Computed values

| compound | symmetry | system | functional | remark | result |
|---|---|---|---|---|---|
| tetragonal perovskite lead titanate | - | Re substituting for Pb (Re(Pb)) | r2SCAN | this charge state isn't settled | d_min(Re–O), q = +4 1.68 Å; displacement of Re from the lattice site in charge state +4 0.81 Å; d_min(Re–O), q = +3 1.92 Å; displacement of Re from the lattice site in charge state +3 0.61 Å; d_min(Re–O), q = +2 1.97 Å; displacement of Re from the lattice site in charge state +2 0.62 Å |
| Mo-for-Al substitution at the coincidence-site-lattice interface of RuAl(110) with O-terminated α-quartz SiO2(0001) | - | solute coverage 1 atom per 1.26 nm², 10:6 coincidence cell, 0° rotation, SiO2 strained 1.1% and -1% | r2SCAN | not checked against measurements; an idealized interface, with no sites tried inside the SiO2; the partner has distorted; may not be fully relaxed; the host has moments that may be an artifact; the interface was relaxed in a higher electronic state; the conductor would break within itself first; the fracture surfaces are metastable; the bare oxygen-rich face may have a lower form | free-surface segregation energy (substitutional, bulk RuAl reference, solute on the RuAl fracture face, negative = binding) 0.51 eV |
| bare cubic TaN(100), distorted | - | C atom (bonded to 3 H and C; one of 4 alike) of intact adsorbed Si(OEt)4, coverage 0.65 per nm² | r2SCAN on r2SCAN+rVV10 geometries | the thin slab distorts; the surface is metastable, as it has a lower form | Bader atomic charge q(C) in the electronic ground state 0.02 e; max–min spread in initial-state C 1s chemical shifts among like atoms 0.26 eV |
| cubic Y2O3 | Ia-3 | Al on Y's site, charge -1, C1 but nearly C2 symmetry, local vibrational mode: the only one found about its light atoms, mostly of atoms other than the defect's Al | HSE06 at r2SCAN's lattice | its lab check passed, but had no case like this; may lie within the host's longitudinal optical band | harmonic vibrational frequency 632 cm^-1 |
| breaking of the Si-Ge bond in a cluster model of SiGe, SiH2(GeH3)-GeH3, on reaction with F⁻ in the aqueous phase | - | plus 4 explicit H2O, etchant conc. 1 M, proceeding associatively | LC-ωPBE-D3(BJ)/SMD//B3LYP-D4 | this method missed its lab check; ωB97M-V's barriers for Ge and SiGe are far above those from measured etch rates | maximum Gibbs energy rise from the reactants or any minimum to a later transition state at 25 °C 95.1 kJ mol⁻¹; log10 of the Eyring rate constant per bond (s⁻¹) at 25 °C and 1 M etchant -3.9 |
| antipolar o-ZrO2 (Pbca) with 6.25% of cation sites occupied by Mg and 6.25% by W | - | unstressed, disorder represented by a single Zr28Mg2W2O64 quasirandom cell | PBEsol | not checked against measurements | shortest pseudocubic lattice parameter 5.002 Å; pseudocubic lattice parameter b_pc, with a_pc ≤ b_pc ≤ c_pc 5.059 Å; longest pseudocubic axis 5.226 Å |
| α-cristobalite SiO2(101) with 4.9 single silanols per nm² | - | reaction In-O-H* + AlMe3 → In-O-AlMe2* + CH4 (next cycle's ligand exchange; following O-H* + InMe3 → O-InMe2* + CH4 and then O-InMe2* + H2O → O-InMe(OH)* + CH4 and then O-InMe(OH)* + H2O → O-In(OH)2* + CH4; the grafted In is bonded to one O and one OH of the surface), 1.63 nm² cell | r2SCAN+rVV10 | the starting surface has a lower form | slab HOMO energy vs. vacuum before reaction -7.62 eV; vacuum-referenced LUMO level of the slab prior to the reaction -2.60 eV; vacuum-aligned highest occupied eigenvalue of the slab in the final state without any gas-phase product -6.08 eV; position of the reacted slab's lowest empty electronic state relative to E_vac after release of any product gas -2.69 eV |
| bare tetragonal SrTiO3(001), TiO2-ended | - | ordered monolayer of the thiol C6H6S (R-SH → RS* + H*, R = phenyl, H* on a surface anion), grafting density 3.3 molecules/nm², 1 per simulation cell | BEEF-vdW on rev-vdW-DF2 geometries | not checked against measurements | energy change per molecule on reaction of the gas with the uncoated surface (negative if energy is released) -0.91 eV |
| bond-breaking step N2H4* → NH2NH* + hydrogen adatom on molybdenum (110) with a preadsorbed N(CH3)2 density of 4.5 nm⁻² | - | cell cross-section 1.12 nm^2 | rev-vdW-DF2 | this method missed its lab check on clean surfaces' barriers; the layer rearranges into a higher form than its reference, and a lower one may exist; any barrier to entering the layer is left out | saddle-point energy with respect to the gaseous reactant -0.25 eV |
| amorphous InGaZnO4 with a low mass density of 5.24 g cm⁻³ | - | O atom (neighbours Ga at 1.80 Å (which has 4 O), Zn at 1.96 Å (2 O), In at 2.07 Å (6 O); 2.76 Å from the defect) at an O vacancy with one H 2.4 Å away (charge -1; as H on metal; the missing O was bonded to 1 Ga and 2 Zn; the metals nearest to the vacant site are Zn at 1.5 Å, Ga at 1.6 Å, Zn at 1.6 Å, Zn at 3.5 Å and Ga at 3.6 Å) | r2SCAN ΔSCF | not checked against measurements; a learned potential made the glass; metals trap two of the electrons, and in HSE06 such forms are almost never as stable as charge +1; without the cell's charged background, about 0.2 eV higher per unit of positive charge | O 1s core-level binding energy shift relative to the O average in the defect-free film -0.46 eV |
| diffusion of the interstitial B along the (110) twin boundary in MnP-type NiSi | - | - | PBEsol | not checked against measurements; the defect's lowest form includes an antisite, and might come apart; some host atoms leave their sites in the lowest form | energy barrier to migration along [001] 0.65 eV; energy barrier to migration along [1-10] 0.65 eV; lowest activation energy for migration along the boundary minus that in the bulk -0.35 eV; migration barrier in the easiest direction minus the bulk's, plus the segregation energy -0.72 eV |
| the gas-phase protolysis NiHCl + H2 → NiH2 + HCl | - | - | PBE0-D3(BJ)//ωB97X-D3(BJ) | the same calculation in ωB97M-V missed its lab check on transition metals' reaction enthalpies; a ground state's spin is unsure | reaction enthalpy ΔH_r (298 K) 136.7 kJ mol⁻¹ |
| diamond (carbon) | - | substitutional Be atom next to a substitutional O atom (Be(C)–O(C)), charge -1, Cs symmetry, atom: the defect's Be, with 1 O and 3 C as neighbours | r2SCAN | - | maximum eigenvalue of the atom's 3×3 on-site Hessian block (all other atoms frozen) 33.3 eV/Å²; middle eigenvalue of the on-site force-constant matrix with all other atoms held fixed 32.0 eV/Å²; minimum principal value of the onsite force-constant tensor Φ_ii (all other atoms clamped) 21.9 eV/Å² |
| HBr adsorbed on AlN(10-10), with one F on each top Al and one H on each top N | - | molecular adsorption, coverage 1.08 nm⁻² | r2SCAN+rVV10 | - | shortest N-H···Br hydrogen bond length, from surface H to acceptor Br 2.75 Å; largest change in bromine-hydrogen bond length on adsorption 0.008 Å |
| cyclic CH(SiI)CHCHCHCH adsorbed on Si-terminated Mo5Si3(110) | - | - | rev-vdW-DF2 | this method missed its lab check; a bond is so stretched that an adsorbate may be little more than its pieces | formation energy (gas-phase reference states: HI, SiH4, CH4, H2) 3.20 eV |
| a-In–Ga–Zn–O with cation ratio In:Ga:Zn = 3:1:1 | - | O atom (bonded to 3 In and 1 Zn; 3.47 Å from the defect) at interstitial H (charge +1; as a hydroxyl; nearest metals Ga at 2.4 Å, Zn at 2.4 Å, Zn at 2.7 Å, In at 3.0 Å and In at 3.2 Å) | HSE06 on r2SCAN geometries | such values missed their lab check; a learned potential made the glass | electric quadrupole coupling constant C_Q of the O-17 nucleus -2.31 MHz |